Computed values

When an O atom (bonded to 1 H at 0.99 Å and 2 Hf at 2.06 to 2.12 Å; bonded to the added H; 1.7 Å into the amorphous HfO2 from the interface) at an O vacancy with added 2 H (charge +4; 0.3 Å into the amorphous In2O3 from the interface) in a stack of amorphous HfO2 film on amorphous In2O3 is calculated with HSE06 ΔSCF (remark: atoms' shifts narrowly missed their lab check; one small model of the interface; includes a wider rearrangement of the stack; atoms move off their sites; the passivant doesn't stay bonded at the defect), the EB(O 1s, with defect) − EB(O 1s, same atom without defect) is 2.38 eV.
When Mn on Y's site in cubic Y2O3 (Ia-3) (on the 8a site with 6 O neighbours at a mean 2.28 Å) is calculated with r2SCAN with HSE06 band edges (remark: a further charge may be stable; this method missed its lab check), the max. stable charge state q is 1 e and the lowest stable charge state is -1 e.
When an Al atom (bonded to 4 O at 1.75 to 1.83 Å; 4.9 Å into the amorphous Al2O3 from the interface) in a stack of amorphous Al2O3 on the (-201) surface of β-Ga2O3 is calculated with HSE06 (remark: one small model of the interface; the glass has partly ordered), the IAO-derived net atomic charge q(Al) in the ground state is 1.34 e.
We ran PBEsol on Si (Fd-3m) (in compression along [100], other stresses relaxed) and found that its true stress in compression at 0.8% strain is 0.96 GPa, its true stress in compression at 2% strain is 2.34 GPa, its true stress in compression at 4% strain is 4.46 GPa, its true stress in compression at 6% strain is 6.22 GPa, its true stress in compression at 8% strain is 7.58 GPa and its true stress in compression at 10% strain is 8.58 GPa.
When hexagonal vanadium diboride (monocrystalline with (11-20) top facet, current flow along [0001], zero surface specularity) is calculated with r2SCAN + a Boltzmann size-effect model (remark: not checked against measurements; its bulk resistivity comes from a calculation that missed its lab check), the electrical resistivity as a 5 nm thin film at 295 K is 12.1 uOhm cm, the electrical resistivity as a 10 nm thin film at 295 K is 9.26 uOhm cm and the electrical resistivity as a 20 nm thin film at 295 K is 7.75 uOhm cm.
When monoclinic (P21/c) ZrO2 with Gd on 6.25% of the cation sites, Sc on 6.25% of the cation sites and compensating vacancies on 3.12% of the O sites (stress-free, one quasi-random Zr28Gd2Sc2O62 cell) is calculated with r2SCAN+rVV10 (remark: not checked against measurements), the isotropic aggregate bulk modulus, (KV + KR)/2 is 181 GPa and the VRH shear modulus is 84 GPa.
When the reaction MoO2(acac)2* → MoO2(acac)* + acac* on Mo(111) (acac: acetylacetonate) is calculated with RPBE//rev-vdW-DF2 (remark: no saddle, as the path falls straight to the products), the peak energy of the proposed reaction pathway with respect to the adsorbed reactant is 0.00 eV and the E_max of the proposed path vs. gas-phase reactant is -3.30 eV.
When Ge incorporated on the Zr sublattice (GeZr) in baddeleyite (zirconium(IV) oxide) (charge -1, spin 1/2, about C1 symmetry, nucleus: O with 1 Ge at 1.84 Å and 2 Zr at 2.07 to 2.17 Å, 1.84 Å from the atom with the most spin) is calculated with HSE06 (remark: this charge is never the stable one), the ¹⁷O isotropic hyperfine coupling constant is -48.5 MHz, the anisotropic ¹⁷O hyperfine coupling constant b (A∥ = a + 2b) is -13.2 MHz, the CQ(¹⁷O) is -3.89 MHz, the η is 0.36, the site spin magnetisation (Voronoi-cell integration) is 0.076 electrons and the local s-channel spin population (PAW-sphere projection) is 0.006 electrons.
We ran HSE06 on r2SCAN+rVV10 geometries on Ga0.75Sc0.25N:Gd (12.5 cat%), layered hexagonal structure with the layers fixed flat (zero stress, one Ga30Sc12Gd6N48 special quasirandom structure (SQS)) (remark: this method missed its lab check; 4f levels left out) and found that its computed bandgap (counting any defect levels) is 2.45 eV.
We ran RPBE//r2SCAN+rVV10 on the etch reaction GaF3(s) + 2 pyridine(g) → GaF3(py)2(g) (py = pyridine) of solid GaF3 (R-3c) (remark: only r2SCAN+rVV10 has a lab check's verdict) and found that its net reaction energy per atom removed is -0.59 eV.
When the H–Ar pair (neutral atoms, isolated) (lowest electronic state found, relative to the separated-atom limit) is calculated with scalar-relativistic PBE0 (remark: not checked against measurements), the interaction energy at a separation of 2 Å is 0.389 eV, the interaction energy at a separation of 2.2 Å is 0.217 eV, the interaction energy at a separation of 2.4 Å is 0.118 eV and the interaction energy at a separation of 2.6 Å is 0.063 eV.
When the gas-phase electron-impact dissociative ionization (CF3)2CO + e⁻ → CF3⁺ + CF3CO + 2e⁻ (parent molecule: hexafluoroacetone) is calculated with B2GP-PLYP-D3(BJ)//ωB97X-D3(BJ) (remark: this method's mean absolute error is over its lab check's limit), the thermochemical threshold Eth(0 K) is 12.43 eV.